DFT results

compound	case	method	remark	Bader charge on Co in the ground state [e]	final-state Bader charge of Co, including the core-hole charge [e]	spin magnetic moment localised on the cobalt site in the ground state (GS) [Bohr magnetons]	μ_spin(Co) with the core hole [Bohr magnetons]
adsorbate-free Co (0001) facet	surface Co atom (bonded to 9 Co, and to Si and Cl of the adsorbate; 0.1 Å above the adsorbate-free surface's top heavy atom) beside reacted SiHCl3 (split into Cl2Si (on Co), H (on Co) and Cl (on Co)), 1.19 nm⁻² coverage	r²SCAN on r²SCAN+rVV10 geometries	other products may be lower	0.10	-0.01	1.81	0.50